{"formula": "P4ReW", "sg": "Cm", "xc": "MACE-MPA-0 (machine-learned potential)", "ΔHf [eV/atom]": -0.34}
{"formula": "damiaoite (In2Pt)", "xc": "rSCAN", "remark": "doubtful: it includes the strain energy of another functional's geometry", "ΔHf [eV/atom]": -0.58}
{"formula": "LiAuSb", "sg": "P-43m", "xc": "DFT (LDA)", "ΔHf [eV/atom]": -0.23}
{"formula": "BiClCuP", "sg": "P3m1", "xc": "PBE+D3(BJ)", "ΔHf [eV/atom]": -0.20}
{"formula": "GeIrPtSi", "sg": "Pmn21", "xc": "DFT (r2SCAN)", "remark": "doubtful: it includes the strain energy of another functional's geometry", "ΔHf [eV/atom]": -0.61}
{"formula": "LaBiAl2O6", "sg": "Fm-3m", "xc": "DFT (PBEsol)", "ΔHf [eV/atom]": -2.81}
{"formula": "C2GaScZn", "sg": "P-4m2", "xc": "DFT (PBEsol)", "ΔHf [eV/atom]": 0.54}
{"formula": "AlB2N2P", "sg": "Cm", "xc": "rVV10", "ΔHf [eV/atom]": -0.61}
{"formula": "GaIn2P3", "sg": "I-4m2", "xc": "PBEsol+D3", "ΔHf [eV/atom]": -0.24}
{"formula": "K2PbCdCl6", "sg": "P4/mmm", "xc": "SevenNet-l3i5 (machine-learned potential)", "ΔHf [eV/atom]": -1.45}
{"formula": "Ge2Si2TaTi", "sg": "C2", "xc": "DFT (PBEsol)", "ΔHf [eV/atom]": -0.50}
{"formula": "LiAuB2C2", "sg": "P-3m1", "xc": "DFT (r2SCAN)", "ΔHf [eV/atom]": -0.03}
{"formula": "AgCoCu2", "sg": "P-6m2", "xc": "RPBE", "remark": "doubtful: it includes the strain energy of another functional's geometry", "ΔHf [eV/atom]": 0.27}
{"formula": "LaNO2Ti", "sg": "Pmma", "xc": "MS2", "remark": "doubtful: it includes the strain energy of another functional's geometry", "ΔHf [eV/atom]": -2.87}
{"formula": "beta-quartz germania", "sg": "P6222", "observed": "GeO2 (phase not stated): formation enthalpy -580 kJ/mol (298 K)", "xc": "PBE+D3(BJ)", "ΔHf [eV/atom]": -1.42}
{"formula": "ErPrCo2Si4", "sg": "Immm", "xc": "DFT (PBE)", "ΔHf [eV/atom]": -0.62}
{"formula": "CoKO2", "sg": "I-4", "xc": "DFT (PBE)", "ΔHf [eV/atom]": -1.24}
{"formula": "Pt3Li3Sn2", "sg": "Pmm2", "xc": "DFT (PBEsol)", "remark": "doubtful: it includes the strain energy of another functional's geometry", "ΔHf [eV/atom]": -0.41}
{"formula": "CMoNb", "sg": "P4/nmm", "xc": "MACE-MPA-0 (machine-learned potential)", "ΔHf [eV/atom]": -0.41}
{"formula": "tantalum mononitride", "sg": "P63/mmc", "observed": "TaN (hexagonal): formation enthalpy -251 kJ/mol (298 K)", "xc": "optB88-vdW", "remark": "doubtful: it includes the strain energy of another functional's geometry", "ΔHf [eV/atom]": -1.26}
{"formula": "PtWSe2Te2", "sg": "Pm", "xc": "vdW-DF-cx", "ΔHf [eV/atom]": -0.09}
{"formula": "BiCa6N2Sn", "sg": "Fm-3m", "xc": "DFT (LDA)", "ΔHf [eV/atom]": -1.12}
{"formula": "InGaSb2", "sg": "Cm", "xc": "MS2", "remark": "doubtful: it includes the strain energy of another functional's geometry", "ΔHf [eV/atom]": -0.09}
{"formula": "O4SiSn", "sg": "F-43m", "xc": "r2SCAN+D3(BJ)-ATM", "ΔHf [eV/atom]": -2.14}
{"formula": "In4SSe2Te", "sg": "Fmm2", "xc": "LAK", "remark": "doubtful: it includes the strain energy of another functional's geometry", "ΔHf [eV/atom]": -0.57}
{"formula": "AlLa3O6", "sg": "Pm", "xc": "DFT (r2SCAN)", "ΔHf [eV/atom]": -3.57}
{"formula": "HfMg2O6Ti", "sg": "P4/mmm", "xc": "DFT (PBEsol)", "ΔHf [eV/atom]": -2.65}
{"formula": "AuGaS2", "sg": "P-6m2", "xc": "PBE+D3(BJ)", "ΔHf [eV/atom]": -0.17}
{"formula": "C15 TaV2", "sg": "Fd-3m", "xc": "vdW-DF-cx", "remark": "doubtful: it includes the strain energy of another functional's geometry", "ΔHf [eV/atom]": -0.09}
{"formula": "NbMoN2", "sg": "Cm", "xc": "PET-MAD-S 1.6 (machine-learned potential)", "ΔHf [eV/atom]": -0.85}
{"formula": "Fe2PdPt", "sg": "P4/mmm", "xc": "MACE-MPA-0 (machine-learned potential)", "ΔHf [eV/atom]": -0.14}
{"formula": "K2AgMnF6", "sg": "Fm-3m", "xc": "SCAN", "remark": "doubtful: it includes the strain energy of another functional's geometry", "ΔHf [eV/atom]": -2.63}